DFT results

At the HSE06 level, Ba2Ta2S7 (space group C2/m) shows a computed least direct gap of 2.87 eV, a computed band gap with spin-orbit coupling of 2.73 eV and a computed least direct gap with spin-orbit coupling of 2.83 eV.

According to HSE06, RbSrPSe4 (space group P21/m) has a computed least direct gap of 2.52 eV and a computed band gap with spin-orbit coupling of 2.51 eV.

When TlAsTe2 (amorphous) is measured, the optical gap is 0.62 eV (300 K). According to HSE06, TlAsTe2 (space group R3m) has a computed least direct gap of 0.84 eV, a computed band gap with spin-orbit coupling of 0.15 eV and a computed least direct gap with spin-orbit coupling of 0.61 eV.

At the HSE06 level, LiCrW2O8 (space group C2/c) shows a computed least direct gap of 3.92 eV and a computed band gap with spin-orbit coupling of 3.77 eV.

According to HSE06, ZrTeS (space group R3m) has a computed least direct gap of 0.84 eV and a computed band gap with spin-orbit coupling of 0.00 eV.

According to HSE06, CsTlB2Cl8 (space group R-3) has a computed least direct gap of 5.95 eV, a computed band gap with spin-orbit coupling of 5.37 eV and a computed least direct gap with spin-orbit coupling of 5.37 eV.

According to HSE06, CaGeF6 (space group R-3) has a computed least direct gap of 9.03 eV and a computed band gap with spin-orbit coupling of 8.99 eV.

At the HSE06 level, SrAg2S2 (space group P-3m1) shows a computed least direct gap of 1.85 eV and a computed band gap with spin-orbit coupling of 1.84 eV.